Calculated properties

## MnAlCl5 (manganese aluminum chloride) in C2/c
r2SCAN+U results
current spin polarization along the optimal direction: 0.0 %
maximal altermagnetic spin-splitting energy: 0.00 eV
mean altermagnetic spin-splitting energy ⟨ΔE⟩: 0.000 eV
stabilization energy of the best altermagnetic state over the best non-altermagnetic state: -0.3 meV per magnetic atom

## LiRe2O6 in P42/mnm
r²SCAN results
current spin polarization along the optimal direction: 0.0 %
maximal altermagnetic spin-splitting energy: 0.00 eV
mean altermagnetic spin-splitting energy ⟨ΔE⟩: 0.000 eV

## K2NbCl6 (potassium niobium chloride) in P21/c
r²SCAN results
current spin polarization along the optimal direction: 0.0 %
maximal altermagnetic spin-splitting energy: 0.00 eV
mean altermagnetic spin-splitting energy ⟨ΔE⟩: 0.000 eV
stabilization energy of the best altermagnetic state over the best non-altermagnetic state: -1.3 meV per magnetic atom

## Y2MnCrO6 (yttrium manganese chromium oxide) in P21/c
r2SCAN+U results
current spin polarization along the optimal direction: 0.0 %
maximal altermagnetic spin-splitting energy: 0.00 eV
mean altermagnetic spin-splitting energy ⟨ΔE⟩: 0.000 eV
stabilization energy of the best altermagnetic state over the best non-altermagnetic state: -31.5 meV per magnetic atom

## LiFeScS3 (lithium iron scandium sulfide) in C2/m
r2SCAN+rVV10 results
current spin polarization along the optimal direction: 0.0 %
maximal altermagnetic spin-splitting energy: 0.00 eV
mean altermagnetic spin-splitting energy ⟨ΔE⟩: 0.000 eV

## CsCoBr3 (cesium cobalt bromide) in P63/mmc
r2SCAN+U results
current spin polarization along the optimal direction: 0.0 %
maximal altermagnetic spin-splitting energy: 0.00 eV
mean altermagnetic spin-splitting energy ⟨ΔE⟩: 0.000 eV
stabilization energy of the best altermagnetic state over the best non-altermagnetic state: -0.5 meV per magnetic atom

## CrCl2 (chromium chloride) in Pnnm
r2SCAN+U+rVV10 results
current spin polarization along the optimal direction: 0.0 %
maximal altermagnetic spin-splitting energy: 0.00 eV
mean altermagnetic spin-splitting energy ⟨ΔE⟩: 0.000 eV
stabilization energy of the best altermagnetic state over the best non-altermagnetic state: -10.5 meV per magnetic atom

## VOCl in Pmmn
r²SCAN results
current spin polarization along the optimal direction: 0.0 %
maximal altermagnetic spin-splitting energy: 0.00 eV
mean altermagnetic spin-splitting energy ⟨ΔE⟩: 0.000 eV